DFT results

Within rev-vdW-DF2, hexagonal NbSSe in P6₃mc (under 1 GPa) is found to have a volume per atom of 20.3 Å³/atom.
cubic CaTiO3 in Pm-3m (at 1.5 GPa) was studied in RPBE, where its CBM effective mass equals 0.56 mₑ.
Within HSE, a 2D form of ordered AlTe₀.₅Se₀.₅ (remark: doubtful) is found to have an E_vac − E_VBM of 6.04 eV.
Within GGA-PBEsol, rhombohedral CsCoCl₃ (cesium trichlorocobaltate(II)) in R3̄m (remark: not the ground state; doubtful) is found to have a density of states N(E) averaged over approximately E_F ± 0.4 eV of 0.620 states/eV per atom and a spin polarization near the Fermi level of -80.24 %.
tetragonal Cd₂PbF₆ in I4/mmm was studied in HSE06@PBE, where its computed bandgap equals 4.03 eV.
rhombohedral HgPbSe₂ in R3m was studied in PBE+D3(BJ), where its formation energy per atom equals -0.15 eV/atom.
Within HSEsol, a 2D form of GeSSe is found to have a computed direct band gap of 1.342 eV.
orthorhombic Nb₂O₅ (diniobium pentoxide) in Pmmn was studied in r²SCAN, where its formation energy per atom equals -2.88 eV/atom. When Nb2O5 (high-temperature form, P2/m) is measured, the formation enthalpy is -454 kcal/mol (298 K).